Computed values

Task: estimate the r2SCAN+rVV10 result for HfCl4 adsorbed on a full inhibitor layer of FC6H4NH2 (bound by FC6H4NH2 + OH* → C6H5NF* + H2O; 3.3 per nm²), less one molecule per cell, on a-HfO2 with an OH site density of 6.7 sites/nm² (cell footprint 1.19 nm²) (remark: one patch of a glass that a learned potential made).
Answer: shortest distance from the molecule's Cl to the surface's Hf 2.81 Å, closest approach of the molecule's Hf to any inhibitor N atom 2.30 Å, shortest distance from the molecule's Hf to the surface's O 2.08 Å, precursor Hf height above the top non-hydrogen atom of the undisturbed layer -3.0 Å and net QTAIM (Bader) charge of the adsorbed species -0.16 e